DFT results

* Sn2GeSiO8 (P2/m): PBEsol average distance from Ge to its 6 nearest neighbors 1.917 Å, average distance from Sn to its 6 nearest neighbors 2.040 Å
* ordered Sn0.25Ge0.75O2 (P2): PBEsol average distance from Ge to its 6 nearest neighbors 1.915 Å
* SnSiGe2O8 (Pmmm): PBEsol average distance from Ge to its 6 nearest neighbors 1.910 Å
* HfSn2GeO8 (P-1): LDA average distance from Ge to its 6 nearest neighbors 1.914 Å